Computed values

self-trapped hole center in the peroxide configuration (q = +2) in amorphous In-Ga-Zn oxide (5:1:6 cation ratio), on atoms within a few Å of an O site at the top of the valence band, originally bonded to Zn at 1.99 Å, Zn at 2.01 Å, In at 2.10 Å, Zn at 2.17 Å, Fermi level at the conduction band minimum, against the perfect film by HSE06 (relaxed in HSE06) (remark: a learned potential made the glass; not checked against measurements, and a related check on crystals missed; one site in one model) => formation energy (charge +2) 3.30 eV
4H-silicon carbide (space group P63mc, no. 186), Ti_{Si} defect, 4H polytype, charge -1, spin 1/2, on the quasi-cubic site of Si, about C1 symmetry, nucleus: Si with 4 C at 1.84 to 1.90 Å, 3.18 Å from the atom with the most spin, the higher in isotropic coupling's size of 2 such by hybrid DFT (HSE06) (remark: not fully relaxed; sensitive to the k-mesh) => net spin on the atom (in its Voronoi cell) 0.014 electrons, net s spin on the atom (in its PAW sphere) 0.004 electrons, net p spin on the atom (in its PAW sphere) 0.004 electrons, net d spin on the atom (in its PAW sphere) 0.001 electrons
H2* dissociation to 2 H* on PF3/Rh(111) at a coverage of 3.0 PF3/nm², 1.01 nm² cell by optB88-vdW//rev-vdW-DF2 (remark: not checked against measurements; it may split as it lands) => reaction energy (each species adsorbed separately) -0.49 eV
surface reaction SiI2N(CH3)2_ads → N(CH3)2_ads + SiI2_ads on tetragonal WSi2(112), Si termination by harmonic transition-state theory on r²SCAN+rVV10//rev-vdW-DF2 (remark: the same calculation in rev-vdW-DF2 missed its lab check on barriers; a pose with a barely broken bond is lower) => log10 of the backward rate constant in s⁻¹ (300 °C, per site at unit coverages) 9.2